DFT results

Within MACE-MPA-0+D3(BJ) (machine-learned potential), In2ZnGeO6 in R3, rhombohedral is found to have a shear modulus (Hill average) of 60.19 GPa, a Young's modulus (Hill average) of 158.1 GPa, an elastic constant C11 of 270.1 GPa, an elastic constant C12 of 132.9 GPa, an elastic constant C13 of 76.54 GPa and an elastic constant C33 of 195.4 GPa. Within PET-OMat-S (machine-learned potential), SnInCo2Ir2Hf2 in P-4m2, tetragonal is found to have a shear modulus (Hill average) of 74.04 GPa, a Young's modulus (Hill average) of 193.8 GPa, an elastic constant C11 of 280.8 GPa, an elastic constant C12 of 91.95 GPa, an elastic constant C13 of 134.1 GPa and an elastic constant C33 of 235.0 GPa. Within SevenNet-0 (machine-learned potential), Heusler InCo2Fe is found to have a shear modulus (Hill average) of 43.15 GPa, a Young's modulus (Hill average) of 120.6 GPa, an elastic constant C11 of 236.5 GPa, an elastic constant C12 of 177.5 GPa, an elastic constant C44 of 55.68 GPa and a Poisson's ratio (Hill average) of 0.398. Within PET-OMat-S+D3(BJ) (machine-learned potential), Au2N4TeSe in P-1 (P-1 order with 100% unlike pairs) (remark: doubtful: it relaxed to a cell whose proportions differ from the given one's by over 8%) is found to have a shear modulus (Hill average) of 4.31 GPa, a Young's modulus (Hill average) of 11.02 GPa, a highest zone-centre vibration of the computed cell of 2422 cm⁻¹, an energy relative to the P1 order of 3.333 meV/atom and a Poisson's ratio (Hill average) of 0.278. Within SevenNet-l3i5 (machine-learned potential), Ga5IrFe4 in P4/mmm, tetragonal is found to have a shear modulus (Hill average) of 47.28 GPa, a Young's modulus (Hill average) of 125.6 GPa, an elastic constant C11 of 146.6 GPa, an elastic constant C12 of 98.88 GPa, an elastic constant C13 of 111.5 GPa and an elastic constant C33 of 171.0 GPa. InY3N in Pm-3m, cubic was studied in DFT-r2SCAN, where its shear modulus (Hill average) equals 69.91 GPa, its Young's modulus (Hill average) equals 167.5 GPa, its elastic constant C11 equals 186.2 GPa, its elastic constant C12 equals 45.37 GPa, its elastic constant C44 equals 69.55 GPa and its Poisson's ratio (Hill average) equals 0.198. Within EAM (force field), Pt2Ni7 in P-31m, trigonal is found to have a shear modulus (Hill average) of 70.54 GPa, a Young's modulus (Hill average) of 188.8 GPa, an elastic constant C11 of 311.3 GPa, an elastic constant C12 of 152.8 GPa, an elastic constant C13 of 125.6 GPa and an elastic constant C33 of 320.2 GPa. Within PET-OMAD-S (machine-learned potential), Pt2NbIn in P4/mmm, tetragonal is found to have a shear modulus (Hill average) of 50.24 GPa, a Young's modulus (Hill average) of 137.3 GPa, an elastic constant C11 of 217.6 GPa, an elastic constant C12 of 135.5 GPa, an elastic constant C13 of 150.2 GPa and an elastic constant C33 of 245.4 GPa. Within PET-OMat-S (machine-learned potential), RuNi5Si6 in Pmm2 (remark: doubtful: it relaxed to a cell whose proportions differ from the given one's by over 8%) is found to have a shear modulus (Hill average) of 57.27 GPa, a Young's modulus (Hill average) of 155.6 GPa, a Poisson's ratio (Hill average) of 0.359, a longitudinal speed of sound in a polycrystal of 6.300 km/s, a transverse speed of sound in a polycrystal of 2.956 km/s and an elastic Debye temperature of 434.1 K. Within PET-MAD-S 1.6 (machine-learned potential), Pb3CdS4 in Pmn21 is found to have a shear modulus (Hill average) of 23.02 GPa, a Young's modulus (Hill average) of 58.98 GPa, a Poisson's ratio (Hill average) of 0.281, a longitudinal speed of sound in a polycrystal of 3.280 km/s, a transverse speed of sound in a polycrystal of 1.810 km/s and an elastic Debye temperature of 204.1 K. Within PET-OMat-S (machine-learned potential), Pb2NiPtO6 in R3, rhombohedral is found to have a shear modulus (Hill average) of 37.32 GPa, a Young's modulus (Hill average) of 99.65 GPa, an elastic constant C11 of 207.4 GPa, an elastic constant C12 of 109.0 GPa, an elastic constant C13 of 78.06 GPa and an elastic constant C33 of 87.76 GPa. Nb2Pt3 in I4/mmm was studied in PET-OMAD-S (machine-learned potential), where its shear modulus (Hill average) equals 102.4 GPa, its Young's modulus (Hill average) equals 265.9 GPa, its elastic constant C11 equals 376.1 GPa, its elastic constant C12 equals 92.45 GPa, its elastic constant C13 equals 171.4 GPa and its elastic constant C33 equals 364.1 GPa.